Computed values

An O atom (bonded to 4 Zn; 3.40 Å from the defect) at an O vacancy with one H 3.8 Å away (charge -1; as H on metal; the missing O was bonded to 2 Ga and 1 Zn; the metals nearest to the vacant site are Zn at 1.7 Å, Ga at 1.8 Å, Zn at 2.1 Å, Zn at 2.4 Å and Zn at 2.8 Å) in amorphous Ga-Zn oxide (Ga:Zn = 1:2) was studied in LAK on r²SCAN geometries (remark: such values missed their lab check; a learned potential made the glass; metals trap two of the electrons, and in HSE06 such forms are almost never as stable as charge +1), where its oxygen-17 quadrupolar coupling C_Q equals -2.67 MHz. One Kr atom in amorphous LaAlO3 (at one cell's bottleneck, centred 1.81 Å from the nearest atom of the undisturbed glass, closest contact Kr to O 2.56 Å) was studied in transition-state theory on r²SCAN+rVV10 (remark: not checked against measurements; a learned potential made the glass; bonds of the glass change; what the saddle joins is unconfirmed; the barrier is only a lower bound for its path; a lower path may be missing; uncertain by an order of magnitude or more; a real film may be far more permeable), where its log10 permeability coefficient (mol m⁻¹ s⁻¹ Pa⁻¹) for that cell at 25 °C, dilute gas equals -70.7, its log10 permeability coefficient (mol m⁻¹ s⁻¹ Pa⁻¹) for that cell at 200 °C, dilute gas equals -49.9 and its log10 permeability coefficient (mol m⁻¹ s⁻¹ Pa⁻¹) for that cell at 400 °C, dilute gas equals -39.4. Within RPBE on rescaled PBEsol geometries, a (112)-oriented surface of Co (Fm-3m, No. 225) (stepped surface with (111) terraces, unreconstructed) (remark: not checked against measurements) is found to have a vacuum work function of 4.35 eV. Experiment gives Co (fcc, Fm-3m) a work function of 5 eV. ZnO (hexagonal, P63mc) with 2.78% P occupancy on the Zn site (1.2×10²¹ cm⁻³) (periodic charge-neutral dopants, lattice of the undoped crystal from r2SCAN, site point group m, no spin-orbit coupling) was studied in TASK on r²SCAN geometries (remark: not checked against measurements; another form is close in energy, and other methods may prefer it), where its shift of the lowest split CBM level upon doping equals -1.689 eV, its Bloch spectral weight of the lowest-lying level of the split CB edge equals 11 %, its shift with doping of the next-to-lowest level of the split conduction band minimum (CBM) equals 0.169 eV and its spectral weight of the second-lowest level formed by splitting of the conduction band edge Ec equals 82 %.